[HSE06 hybrid DFT] Cs2NaAsBr6 in Fm-3m, neutral Br vacancy, 30-atom cell: calculated gap between filled and empty levels = 1.718 eV, net spin moment of the cell = 1 μB, largest spin moment on one atom = 0.532 μB
[HSE06 hybrid DFT] Sc2VAlO6 in R3: calculated gap between filled and empty levels = 3.040 eV, largest spin moment on one atom = 1.624 μB
[DFT (PBEsol)] Ca3Cu2Zn2P4 in P-3m1, no. 164, Sb-for-P substitution (SbP) (3-fold site), 1 in 12: calculated gap between filled and empty levels = 0.000 eV
[DFT (PBEsol)] ordered In0.75Ga0.125Al0.125N in Pm, no. 6: calculated gap between filled and empty levels = 0.104 eV
[DFT-LDA] HfZr3S6Se2 in Cm, Bi substituting for Se (site 1 of 2), 25% Bi: calculated gap between filled and empty levels = 0.000 eV
[TPSSh] ordered AlP0.5As0.5 in P3m1, no. 156, neutral interstitial As (As_i), 64-atom cell: calculated gap between filled and empty levels = 0.000 eV
[HISS] YSc4InN6 in P-3m1, no. 164, neutral Sc vacancy (VSc) (site 2 of 2), 36-atom cell: calculated gap between filled and empty levels = 0.000 eV, net spin moment of the cell = 3 μB, largest spin moment on one atom = 0.552 μB
[rVV10] gamma-gallium(II) selenide in R3m, no. 160, Na-for-Ga substitution (NaGa) (site 1 of 2), 1 in 14: calculated gap between filled and empty levels = 0.016 eV
[HSE06 hybrid DFT] ordered Sn0.0625Ge0.0625Si0.875 in R3m, no. 160, neutral Si vacancy (VSi) (site 14 of 14), 48-atom cell: calculated gap between filled and empty levels = 0.000 eV
[vdW-DF] Cd2Zn2S3Te in P3m1, Bi substituting for Te (next to 1 Cd and 3 Zn), 1 in 6: calculated gap between filled and empty levels = 0.000 eV
[r²SCAN-L] vanadium mononitride (VN) in I4_1md, no. 109, Mn-for-vanadium substitution (Mn_V), 1 in 18: calculated gap between filled and empty levels = 0.000 eV
[DFT-LDA] Sb4Se3 in R-3m, no. 166, neutral O interstitial (O_i), 28-atom cell: calculated gap between filled and empty levels = 0.000 eV